hafnium zirconium oxide HfZrO4 [Pc], lanthanum-on-hafnium substitution next to a silicon-on-hafnium substitution (LaHf–SiHf), polar orthorhombic phase, Hf and Zr in alternate (001) planes, charge 0, spin 1/2, about C1 symmetry; PBEsol on HSE06 geometries (remark: a lower, rearranged state exists); net spin on all the Hf atoms -0.01 electrons; net spin on all the La atoms 0.01 electrons; net spin on all the O atoms 1.00 electrons; net spin on all the Si atoms 0.00 electrons; net spin on all the Zr atoms 0.00 electrons